Calculated properties

PET-MAD-S 1.6 (machine-learned potential) run on trigonal InSb5Te9 [P3m1], neutral Te vacancy defect (VTe) (site 4 of 9), 45-atom cell, from the pure elements (remark: doubtful: it includes the strain energy of another functional's geometry) finished: defect formation enthalpy ΔHf = 1.48 eV
PBEsol run on HfRh2Zn [P4/mmm], neutral Zn-on-Rh antisite, 32-atom cell, from the pure elements finished: defect formation enthalpy ΔHf = 2.76 eV
PBEsol run on monoclinic Ni7P4Sc3 [C2/m], neutral Ni vacancy defect (VNi) (site 1 of 4), 28-atom cell, from the pure elements finished: defect formation enthalpy ΔHf = 1.60 eV
MACE-MPA-0 (machine-learned potential) run on tetragonal CsH4KPd [I-4m2], neutral H interstitial (H(i)), 56-atom cell, from the pure elements finished: defect formation enthalpy ΔHf = 0.42 eV
PBEsol run on cubic FeMnTi2 [Fm-3m], neutral Mn on the Ti site (MnTi), 32-atom cell, from the pure elements finished: defect formation enthalpy ΔHf = 0.75 eV
PET-OMAD-S (machine-learned potential) run on triclinic In6MgZr5 [P-1], neutral In interstitial (In(i)), 24-atom cell, from the pure elements finished: defect formation enthalpy ΔHf = 2.12 eV
PET-OMat-S (machine-learned potential) run on SrIr6SiAs3 [P-6m2], neutral Ir-on-As antisite, 33-atom cell, from the pure elements finished: defect formation enthalpy ΔHf = 1.67 eV
TM run on monoclinic H3LiO2 [C2/m], neutral O vacancy defect (VO) (4-fold site), 48-atom cell, from the pure elements (remark: doubtful: it includes the strain energy of another functional's geometry) finished: defect formation enthalpy ΔHf = 3.68 eV
optB88-vdW run on triclinic ordered In0.75Ga0.25P0.375As0.625 [P1], neutral As vacancy defect (VAs) (site 2 of 5), 32-atom cell, from the pure elements (remark: doubtful: it includes the strain energy of another functional's geometry) finished: defect formation enthalpy ΔHf = 1.80 eV
SevenNet-0+D3(BJ) (machine-learned potential) run on monoclinic B2GaP3 [Cm], neutral B vacancy defect (VB) (site 4 of 4), 24-atom cell, from the pure elements (remark: doubtful: the cell, or its vacuum, may be too small for this result) finished: defect formation enthalpy ΔHf = 1.70 eV
HSE06 run on tetragonal AgAs3La2Rh4 [P-4m2], neutral Ag on the La site (AgLa), 30-atom cell, from the pure elements (remark: doubtful: it includes the strain energy of another functional's geometry) finished: defect formation enthalpy ΔHf = 3.24 eV
MACE-MPA-0 (machine-learned potential) run on In8N7As [Pm], neutral In vacancy (site 5 of 8), 32-atom cell, from the pure elements (remark: doubtful: the cell, or its vacuum, may be too small for this result) finished: defect formation enthalpy ΔHf = 3.82 eV